DFT results

zinc telluride (ZnTe) (space group No. 216), (H<sub>i</sub>–v<sub>Zn</sub>) defect complex, C3v-symmetric defect, net charge -1
functional: RPBE at r²SCAN's lattice
bond length H-Te (at the defect, 64-site cell, one k-point): 1.690 Å